Within r2SCAN meta-GGA, argon diffusing interstitially in hexagonal lanthanum(III) oxide (P-3m1) (charge state 0) is found to have a migration barrier (within the (0 0 1) plane) of 0.78 eV and a upper bound on the migration barrier (in all three dimensions) of 2.40 eV. Hf migration by the interstitial mechanism in BN (F-43m) (zinc-blende, charge +2) was studied in HSE06 hybrid DFT, where its migration barrier (in all three dimensions) equals 3.95 eV. Vacancy-assisted diffusion of substitutional beryllium on gallium sites in gallium(III) nitride (charge state -4) was studied in HSE06 hybrid DFT (remark: The guest and the vacancy have formal charges of one sign, so they may repel, and be kept together only by the definition), where its migration barrier (within the (0 0 1) plane) equals 2.02 eV and its top of the highest hop in which the guest moves equals 2.02 eV. Within r2SCAN meta-GGA, argon diffusing interstitially in elemental silicon (charge state 0) is found to have a migration barrier (in all three dimensions) of 1.18 eV. Within HSE06 hybrid DFT, La migration by the interstitial mechanism in SiGe (ordered zinc-blende, charge +3) (remark: In r2SCAN, at the highest saddle, a mostly empty level lies below the host's valence edge, so the defect may not quite hold this charge there; At the highest saddle the closed shell isn't the lowest electronic state) is found to have a migration barrier (in all three dimensions) of 1.39 eV. Within r2SCAN meta-GGA, vacancy-assisted diffusion of substitutional magnesium on aluminum sites in corundum aluminium oxide (charge state -4) (remark: 1 of the search's elastic bands or relaxations gave no result, which could hide a lower path; The guest and the vacancy have formal charges of one sign, so they may repel, and be kept together only by the definition; this method missed its lab check) is found to have a migration barrier (within the (0 0 1) plane) of 2.53 eV. Within RPA+ on r²SCAN's orbitals, Li migration by the interstitial mechanism in Si2N2O (orthorhombic, charge +1) (remark: this method missed its lab check) is found to have a migration barrier (along [0 0 1]) of 0.19 eV. V_Nb migration in niobium subcarbide (P-3m1) (path: the easiest) was studied in r²SCAN on a learned potential's paths, where its migration barrier equals 2.47 eV. Carbon diffusing interstitially in monoclinic hafnium dioxide (P2₁/c) (charge state -2) was studied in HSE06 hybrid DFT, where its migration barrier (within the (1 0 0) plane) equals 2.12 eV. Within HSE06 hybrid DFT, sodium diffusing interstitially in gallium(III) antimonide (charge state +1) is found to have a migration barrier (in all three dimensions) of 0.93 eV. La migration by the vacancy mechanism in LaRh2Ge2 (I4/mmm) (path: the easiest) was studied in r²SCAN on a learned potential's paths, where its migration barrier equals 3.29 eV. Mg migration by the vacancy mechanism in InP (zinc-blende, on In's site, paired with a vacancy of In, charge -4) was studied in RPA+ on r²SCAN's orbitals (remark: The guest and the vacancy have formal charges of one sign, so they may repel, and be kept together only by the definition; In r2SCAN a form with the empty site further from the guest, or the host further rearranged, lies up to 0.2 eV below the lowest compact form; this method missed its lab check), where its migration barrier (in all three dimensions) equals 1.62 eV. Within RPA+ on HSE06's orbitals, vacancy-assisted diffusion of substitutional oxygen on carbon sites in 4H-carborundum (charge state +2) (remark: this method missed its lab check) is found to have a migration barrier (within the (0 0 1) plane) of 4.18 eV. Within RPA+ on HSE06's orbitals, manganese diffusing interstitially in gallium(III) phosphide (charge state 0, unpaired electrons: 3) is found to have a migration barrier (in all three dimensions) of 0.63 eV. Helium diffusing interstitially in magnesia (charge state 0) was studied in r2SCAN meta-GGA (remark: this method missed its lab check), where its migration barrier (in all three dimensions) equals 0.79 eV. Silicon diffusing interstitially in bulk 2H-tungsten(IV) selenide (P6₃/mmc) (charge state 0) was studied in HSE06 hybrid DFT, where its migration barrier (within the (0 0 1) plane) equals 1.62 eV. Ge migration by the vacancy mechanism in Ga2O3 (β-phase, on Ga's site, paired with a vacancy of Ga, charge -2) was studied in r2SCAN meta-GGA (remark: this method missed its lab check), where its migration barrier (along [0 1 0]) equals 2.86 eV. Mn migration by the interstitial mechanism in BAs (F-43m) (zinc-blende, charge 0, unpaired electrons: 3) was studied in HSE06 hybrid DFT, where its migration barrier (in all three dimensions) equals 1.80 eV. Bromine diffusing interstitially in cadmium(II) telluride (charge state +1) was studied in RPA+ on r²SCAN's orbitals (remark: this method missed its lab check), where its migration barrier (in all three dimensions) equals 0.53 eV. Vacancy-assisted diffusion of substitutional sulfur on arsenic sites in gallium(III) arsenide (charge state +2) was studied in r2SCAN meta-GGA (remark: The guest and the vacancy have formal charges of one sign, so they may repel, and be kept together only by the definition; this method missed its lab check), where its migration barrier (in all three dimensions) equals 2.26 eV. Within RPA+ on r²SCAN's orbitals, fluorine diffusing interstitially in ordered ferroelectric Hf₀.₅Zr₀.₅O₂ (charge state -1) (remark: this method missed its lab check) is found to have a migration barrier (along [0 0 1]) of 0.82 eV. Within r²SCAN on a learned potential's paths, germanium diffusing interstitially in half-Heusler PtTiGe (path: the easiest) is found to have a migration barrier of 1.09 eV. Boron diffusing interstitially in tetragonal zirconium oxide (P4₂/nmc) (charge state +3) was studied in r2SCAN meta-GGA (remark: With this defect the whole of the smaller supercell can distort from the tetragonal structure, and fall in r2SCAN by 0.2 eV), where its migration barrier (within the (0 0 1) plane) equals 1.14 eV and its upper bound on the migration barrier (in all three dimensions) equals 1.94 eV. Vacancy-assisted diffusion of substitutional silver on zirconium sites in rocksalt zirconium mononitride (Fm-3m) was studied in r2SCAN meta-GGA, where its migration barrier (in all three dimensions) equals 3.32 eV and its top of the highest hop in which the guest moves equals 0.44 eV. Within HSE06 hybrid DFT, boron diffusing interstitially in wurtzite beryllia (charge state +3) (remark: r2SCAN's barrier changed by +0.32 eV from the smaller supercell to the larger, so it may not be converged in the cell's size; this method missed its lab check) is found to have a migration barrier (in all three dimensions) of 1.77 eV. Within HSE06 hybrid DFT, copper diffusing interstitially in zircon-type hafnium orthosilicate (I4₁/amd) (charge state +1) is found to have a migration barrier (along [0 0 1]) of 0.05 eV. V migration by the interstitial mechanism in GeO2 (P42/mnm) (rutile, charge +3, unpaired electrons: 2) was studied in HSE06 hybrid DFT, where its migration barrier (along [0 0 1]) equals 0.80 eV. O migration by the vacancy mechanism in Gd2Sn2O7 (Fd-3m) (charge: -2, path: the easiest) was studied in HSE06 on a learned potential's paths, where its migration barrier equals 0.77 eV. Within RPA+ on HSE06's orbitals, He migration by the interstitial mechanism in AlAs (zinc-blende, charge 0) is found to have a migration barrier (in all three dimensions) of 0.74 eV. Within RPA+ on r²SCAN's orbitals, magnesium diffusing interstitially in α-quartz silicon dioxide (charge state +2) (remark: this method missed its lab check) is found to have a migration barrier (along [0 0 1]) of 0.10 eV. Ruthenium diffusing interstitially in ordered zincblende In₀.₅Ga₀.₅As (charge state +1, unpaired electrons: 1) was studied in RPA+ on HSE06's orbitals (remark: The search reached its limit of time before it had tried every likely hop, so a lower path is likelier than usual; The program warned of gap_may_close), where its migration barrier (within the (0 0 1) plane) equals 0.58 eV. Within r2SCAN meta-GGA, vacancy-assisted diffusion of substitutional manganese on platinum sites in platinum (remark: In r2SCAN the guest polarises the host, so that the supercell has 16 Bohr magnetons at the lowest form, and 8 at the saddle) is found to have a migration barrier (in all three dimensions) of 1.24 eV, a top of the highest hop in which the guest moves of 0.96 eV, an activation energy of diffusion of 1.85 eV, a vacancy formation energy of 0.58 eV and a solute-vacancy binding energy (positive if they attract) of -0.02 eV.